NiPt (P2); r²SCAN; sizes of spin moments (with spin-orbit coupling, Pt): 0.32 μB; net spin moment (with spin-orbit coupling): 1.16 μB per formula unit
BaLaZn₄ (P6/mmm); r²SCAN; computed band gap: 0.00 eV